First-principles data

According to HSE06-D3(BJ) on r2SCAN+rVV10 geometries, an antiparallel bilayer of GaSe in AbbA AccA stacking (stacking notation starts at the bottom, capitals mark anions) (remark: not checked against measurements; sensitive to the layer spacing, which this method didn't relax) has an energy relative to AbbA BaaB stacking of 101.89 meV per unit cell.